{"compound": "Y₂RuNiZn", "space_group": "Imm2", "system": "+2% (001) biaxial strain, out-of-plane dimension fixed", "method": "HSE06", "calculated bandgap [eV]": 0.0}
{"compound": "GaHBr", "space_group": "C2/m", "method": "PBEsol", "theoretical density [g cm⁻³]": 3.233, "average nearest-neighbor distance ⟨d_NN⟩ [Å]": 2.109, "unit-cell parameter a [Å]": 17.26, "unit-cell parameter b [Å]": 4.276, "c lattice constant [Å]": 4.329, "conventional-cell β [degrees]": 104.5}
{"compound": "EuAgSF", "space_group": "P4/nmm", "method": "PBEsol", "magnetic moment per atom [Bohr magnetons per atom]": 1.7}
{"compound": "Mg₂LaTaO₆", "space_group": "R3̄", "method": "SevenNet-l3i5+D3(BJ) (machine-learned potential)", "cell volume per atom [Å³/atom]": 13}
{"compound": "ordered In₀.₇₅Al₀.₂₅As", "space_group": "Pm", "method": "r²SCAN", "lowest zone-center optical phonon frequency (negative if imaginary) [cm⁻¹]": 43.92}
{"compound": "Au2HPS4", "space_group": "P1", "method": "r2SCAN+SOC", "enthalpy of formation [eV atom⁻¹]": -0.2}
{"compound": "CsAlSe₃", "space_group": "Cc", "method": "PBEsol", "direction-averaged hole mass m_h (harmonic mean) [m_0]": 1.271}
{"compound": "La₄SeO₃", "space_group": "Pm3̄m", "method": "LDA", "enthalpy of formation [eV atom⁻¹]": -2.6}
{"compound": "PtTe", "space_group": "R3̄m", "method": "r2SCAN+rVV10", "DOS within ~0.2 eV of E_F [states/eV per atom]": 0.441, "mean Fermi speed [10⁵ m/s]": 8.312}
{"compound": "Cs₃KPt₂H₄", "space_group": "P4̄m2", "method": "PET-OMAD-S (machine-learned potential)", "elastic tensor component C44 [GPa]": 0.32, "ν_H": 0.392}
{"compound": "Ba₃SSe₂", "space_group": "P3̄m1", "method": "PBEsol", "θ_D^el [K]": 224.9}
{"compound": "delta-Al₃Ni₂", "space_group": "P3̄m1", "system": "[0001]–[112̄0] shear strain: +2.25%", "method": "MEAM (force field)", "remark": "without LO-TO splitting", "maximum zone-center phonon frequency (no LO-TO splitting) [cm⁻¹]": 420}
{"compound": "CsHgF", "space_group": "P4/nmm", "method": "PBEsol+D3", "Voigt–Reuss–Hill shear modulus [GPa]": 13.53, "polycrystalline Young's modulus (Hill) [GPa]": 36.21, "elastic tensor component C11 [GPa]": 54.28, "elastic tensor component C12 [GPa]": 44.28, "elastic tensor component C13 [GPa]": 18.30}
{"compound": "CuHg₂AlS₄", "space_group": "I4̄", "method": "PBEsol", "enthalpy of formation [eV atom⁻¹]": -0.5}
{"compound": "CsCaAt₃", "space_group": "P6₃/mmc", "method": "r²SCAN", "conduction-band effective mass [m_0]": 0.28}
{"compound": "Al₂Si₂S₃O₃", "space_group": "P1", "method": "SevenNet-0 (machine-learned potential)", "Voigt–Reuss–Hill shear modulus [GPa]": 37.77, "polycrystalline Young's modulus (Hill) [GPa]": 95.19, "largest normal-mode wavenumber at the simulation cell's Brillouin-zone center [cm⁻¹]": 735.6, "ν_H": 0.260, "polycrystalline P-wave velocity [km s⁻¹]": 6.381, "polycrystalline transverse sound velocity [km s⁻¹]": 3.633}